First-principles data

Calculations on SrCuF4 in I4/mcm with r2SCAN+D3(BJ) yield a largest atomic spin magnetic moment of 0.774 Bohr magnetons.
Calculations on CaCo5 in P6/mmm with DFT-r2SCAN yield a density of states N(E) averaged over approximately EF ± 0.4 eV of 0.912 states/eV per atom, a spin polarization near EF of -74.21 % and a largest atomic spin magnetic moment of 1.972 Bohr magnetons.
Calculations on a (101)-oriented surface of Rb2TeBr4I2 in I4/m (slab thickness = 12.7 Å) with DFT-r2SCAN yield a surface energy γ of 0.07 J m-2.
With OFR2, we obtain for WV2O5N in Cmm2 (two solute atoms near each other) a density of states N(E) averaged over approximately EF ± 0.4 eV of 0.436 states/eV per atom, a spin polarization near EF of 94.08 %, a net magnetic moment of the simulation cell (spin only) of 6 Bohr magnetons and a largest atomic spin magnetic moment of 1.533 Bohr magnetons.
With DFT (LDA), we obtain for a neutral I vacancy in Na2HSI in P21/m (40-atom cell) (remark: doubtful: the moment doesn't fit the electron count, so bands are partly filled on this k-mesh) a net magnetic moment of the simulation cell (spin only) of 0.887 Bohr magnetons and a largest atomic spin magnetic moment of 0.012 Bohr magnetons.
With MACE-MPA-0 (machine-learned potential), we obtain for MgScGa in P-62m a ΔHf of -0.42 eV/atom.
Calculations on a (0001) film of Ti4Al3 (about 11 Å thick) with DFT-HSE06 yield a calculated band-gap energy of 0.00 eV.
With MACE-MPA-0 (machine-learned potential), we obtain for CaTlTeI in R3m (remark: doubtful: it includes the strain energy of another functional's geometry) a ΔHf of -1.22 eV/atom.